Computed values

According to HSE, N on O's site in amorphous In-Ga oxide (In:Ga = 3:1) (at an O site originally bonded to Ga at 1.97 Å, In at 2.12 Å, In at 2.19 Å, In at 2.32 Å) (remark: a learned potential made the glass; not checked against measurements, and a related check on crystals missed; a single hole may be bound too weakly; one site in one model) has an effective correlation energy U of 0.07 eV. At the r²SCAN level, aluminum incorporated on the nickel sublattice at the 35.4° asymmetric Σ27 boundary joining the (1 -4 1) and (-11 -4 5) faces of two CsCl-type NiAl grains (lowest arrangement found, 7.66 antisite atoms per nm²) (remark: not checked against measurements; may depend on the cell's size) shows a segregation energy from a substitutional site in bulk NiAl (negative if bound) (mean per antisite atom) of -1.17 eV. At the r²SCAN level, nitrogen incorporated in place of oxygen in an amorphous oxide of In, Ga and Zn in the atomic ratio 2:1:1 (mean over sites, Fermi level at the conduction band minimum, against ½N2 and ½O2) (remark: a learned potential made the glass; not checked against measurements, and a related check on crystals missed; a single hole may be bound too weakly) shows a formation energy (charge 0) of 4.67 eV. According to LAK on r2SCAN geometries, an In atom (neighbours O at 2.12, 2.13, 2.27 and 2.28 Å; nearest metal Ga at 3.02 Å; 3.41 Å from the defect) with the most spin in its sphere at an O vacancy holding one H (charge 0; as H on metal; the missing O was bonded to 2 In and 1 Ga; nearest metals Ga at 1.7 Å, In at 2.7 Å, Zn at 3.3 Å, Ga at 3.3 Å and In at 3.4 Å) in low-density non-crystalline InGaZnO4 (mass density 4.75 g/cm³) (remark: a learned potential made the glass) has a net s spin on the atom (in its PAW sphere) of 0.225 electrons, a net p spin on the atom (in its PAW sphere) of 0.098 electrons and a net d spin on the atom (in its PAW sphere) of -0.007 electrons. At the ωB97M-V//ωB97X-D3(BJ) level, the gas-phase dissociation AlMe(OMe)⁺ → AlMe + OCH3⁺ (rearranged) (remark: not checked against measurements) shows a dissociation energy at 0 K of 4.11 eV. At the r2SCAN on r2SCAN+rVV10 geometries level, a surface Ga atom (bonded to 3 O, and to O of the adsorbate; 0.1 Å below the adsorbate-free surface's top heavy atom; Ga-O 1.76 to 1.87 Å, Ga-adsorbate O 1.92 Å) beside reacted acetic acid (split into C2H3O2 (on Ga) and H (on O)) on bare (010) face of beta-Ga2O3 (coverage 0.73 per nm²) (remark: the surface is metastable, as it has a lower form; other products may be lower) shows a Bader charge of Ga (ground state) of 1.90 e and a Bader charge of Ga (with the core hole, counting its charge) of 2.31 e. At the r2SCAN+rVV10 level, the reaction O-H* + MoCp2H2 → O-MoH2(C5H5)* + CpH (MoCp2H2 = bis(cyclopentadienyl)dihydridomolybdenum) at a full inhibitor layer of (dimethylamino)trimethylsilane (bound by SiMe3(NMe2) + H* → SiC3H9* + C2H7N; 2.7 per nm²) on amorphous Al2O3 surface with an OH density of 7.2 nm⁻² (1.11 nm² cell) (remark: not checked against measurements; from a constrained structure, not a true saddle; one patch of a glass that a learned potential made; the slab has a lower form) shows a transition-state energy (relative to the separated reactants) of 3.92 eV, an activation barrier (from the adsorbed state) of 4.56 eV and a shift of the transition-state energy by the inhibitor (inhibited less uninhibited surface, each at its best site) of 3.31 eV. According to ωB97M-V/SMD//B3LYP-D4, Si–Si bond rupture in aqueous medium with HF2⁻ as the etching species (silicon represented by the cluster SiHF2–SiH3) (3 further explicit waters, etchant at 1 mol/L, an alternative to the lowest path found, associative path) (remark: this method missed its lab check) has a Gibbs energy barrier at 25 °C (largest rise from the reactants or any minimum reached first) of 63.4 kJ/mol. At the r2SCAN+rVV10//rev-vdW-DF2 level, CH3CHCHC adsorbed on Ru(10-11) (remark: the same calculation in rev-vdW-DF2 missed its lab check) shows a formation energy (against CH4(g) and H2(g)) of 2.54 eV. At the rev-vdW-DF2 level, an ordered monolayer of the phosphonic acid C4H11O3P (R-PO(OH)2 → RPO3H* + ½ H2, R = butyl) on pristine (110) facet of Ta (5.21 molecules per nm², 2 per cell) (remark: a proton has passed between the heads, so the equation gives their average form) shows a number of gauche bonds in the tails of 0 per cell, a mean number of bonds to the surface of 2 per molecule and a mean bond length from the molecule's O to the surface's Ta of 2.15 Å. According to ωB97M-V//ωB97X-D3(BJ), the unimolecular decomposition InCl2(OCH2CF3)⁻ → Cl + InCl(OCH2CF3)⁻ in vacuum (remark: not checked against measurements) has a dissociation energy at 0 K of 2.77 eV. At the PBEsol on r2SCAN geometries level, vacancy-mediated Co diffusion in trigonal divanadium nitride (V2N) [P-31m] (on V's site, paired with a vacancy of V) shows a magnetic moment of Co (in the lowest state) of 0.0 μB.